DFT results

* Pb2TiRuO6 (space group Pmm2), +1.6% biaxial strain in the (001) plane, other dimensions held: vdW-DF-cx highest spin moment of any atom 0.409 Bohr magnetons